{"formula": "dissociation of adsorbed H₂ into 2 H adatoms on Ru(0001) with C₂H₅ preadsorbed at 3.9 nm⁻²", "case": "1.02 nm² surface supercell", "xc": "rev-vdW-DF2", "d(H–H) at the saddle point for the bond being cleaved [angstrom]": 1.09, "imaginary frequency of the transition state (magnitude, rigid slab) [cm⁻¹]": 582, "Bader charge on the adsorbate in the transition state (net) [e]": -0.14, "ΔZPE‡ (forward) [eV]": -0.06}
{"formula": "Si–Si bond rupture on H₂O attack in aqueous medium (silicon represented by the cluster SiH₂(OH)–SiH₃)", "case": "direct pathway with no adduct intermediate, in pure water, 3 extra water molecules treated explicitly", "xc": "ωB97M-V/C-PCM//B3LYP-D4", "remark": "this method missed its lab check; the change with temperature is unreliable", "log10 of the per-bond transition state theory rate in s⁻¹ at 80 °C in pure H2O": -4.6, "log10 of the per-bond transition state theory rate in s⁻¹ at 160 °C in pure H2O": -2.8}
{"formula": "Ti-for-S substitution in a freestanding 2H-phase WS₂ monolayer", "xc": "rev-vdW-DF2", "remark": "not checked against measurements", "formation energy when neutral (from hcp Ti and α-S) [eV]": 3.13}
{"formula": "antiparallel bilayer of ZrS2 on GaSe with its upper layer shifted 1/6 of the cell's long diagonal from AbbA AcB stacking", "case": "sites lettered from the bottom, anions in capitals, strained to a common lattice, AbbA BaC is at 1/3", "xc": "r²SCAN+rVV10", "remark": "not checked against measurements", "E_rel (reference stacking: AbbA BaC) [meV per unit cell]": 35.12, "spacing of the atomic planes bounding the van der Waals gap [angstrom]": 3.495, "potential step ΔV (upper minus lower vacuum) [mV]": -100.9}